* Mg7NiO8 (P4/mmm), (1 0 0) surface: r2SCAN+U E_surf 1.1 J m-2
* Ba2ZnO3 (C2/c): hybrid DFT (HSE06) calculated energy band gap 4.4 eV
* BaSrCoN2 (C2/m): DFT (r2SCAN) shear modulus G 19 GPa, Young's modulus E 52 GPa
* NaPd2AuSi2 (Imma): DFT (r2SCAN) E_f -0.5 eV atom⁻¹
* Ti2SnO6 (P-31m): r2SCAN+rVV10 bulk elastic modulus 227 GPa
* NdNiBr (P-3m1): Boltzmann equation in r2SCAN+rVV10 ratio of coherence conductivity κ_c to total lattice thermal conductivity κ_L at room temperature (BTE with the r2SCAN functional) 2.00 %, r2SCAN+rVV10 anisotropy ratio (max/min) of the lattice thermal conductivity at room temperature 6.11, lowest directional κ_L at room temperature (r2SCAN, phonon BTE) 0.80 W/mK, mean relative phonon linewidth at room temperature (dispersion-corrected r2SCAN) 1.6 %, isotropic average of the lattice thermal conductivity tensor at room temperature (Boltzmann transport, r2SCAN meta-GGA) 3.51 W/mK
* Sc2OsPt (Fm-3m), (331) surface: r2SCAN+rVV10 E_surf 2.4 J m-2
* AgMg2GaSe4 (I-42m): phonons at Γ and the response to a field (r2SCAN) static dielectric constant ε_s (AMSET input) 8.0, effective polar optical phonon energy 34 meV
* Sc5Se6 (C2/m), (1 0 1) surface: DFT (r2SCAN) E_surf 0.5 J m-2
* PtPb2 (Fm-3m), (110) surface: DFT (r2SCAN) E_surf 0.5 J m-2
* YPt2In (P63/mmc): linear response in PBEsol electron-phonon coupling strength 0.41
* Zr2TcCo (Fm-3m): DFT (r2SCAN) volume 17 Å³/atom
* Ba3ZnAl4 (P63mc): DFT (r2SCAN) bulk elastic modulus 34 GPa
* K2LiVO4 (C2/m), (110) surface: DFT (r2SCAN) E_surf 0.3 J m-2
* Zn3TeS2 (Cc): r2SCANh volume 22 Å³/atom
* tetragonal BaWO4: a photodiode's simulation (drift-diffusion, with HSE06's gap and AMSET on r2SCAN's bands) bandwidth-efficiency product (BEP) 0.00 GHz, photodiode quantum efficiency (QE) at 355 nm 0.00 %
* Ca3Al2Si3O12 garnet: hybrid DFT (HSE06) calculated energy band gap 7.1 eV
* Li2Mn2Si2O7 (Ama2): r2SCAN+U+rVV10 shear modulus G 52 GPa, Young's modulus E 134 GPa
* Cu2FeO4 (Imma): Boltzmann equation in r2SCAN+U proportion of κ_lat due to intermode phonon tunnelling at room temperature (Boltzmann transport, r²SCAN+U) 13.00 %, mean fractional phonon linewidth ⟨Γ/ω⟩ at room temperature from r²SCAN+U 3.0 %
* LiSnN (P63mc): HSE06+D3 E_f -0.3 eV atom⁻¹
* ZrNbO4F (Pmma): G0W0@r2SCAN fast impact-ionisation onset E_onset (electrons, G0W0) 8.4 eV, calculated G₀W₀ bandgap E_g entering the impact ionisation rates 3.31 eV, onset energy of fast impact ionization for holes (G0W0) 16.3 eV, hot-electron lifetime 15 eV above the conduction band edge (G0W0) 1.27 fs
* Ga2BiSb (I-42d): Boltzmann equation in r2SCAN+rVV10 ratio of coherence conductivity κ_c to total lattice thermal conductivity κ_L at room temperature (BTE with the r2SCAN functional) 0.71 %, mean fractional phonon linewidth at room temperature from r²SCAN Boltzmann transport calculations 0.43 %
* V6Mo5Rh (Immm): phonons alone in r2SCAN, at 300 K electronic mean free path ℓ at room temperature from r²SCAN, with any spin–orbit coupling correction included 9.8 nm, intrinsic (phonon-limited) resistivity ρ_e-ph at room temperature (r²SCAN plus SOC correction, if any) 10.70 μΩ cm
* LiMg2GaSe4 (Pmn21), temperature: 300: r2SCAN+rVV10 r2SCAN BTE lattice thermal conductivity along c at room temperature 8.06 W/mK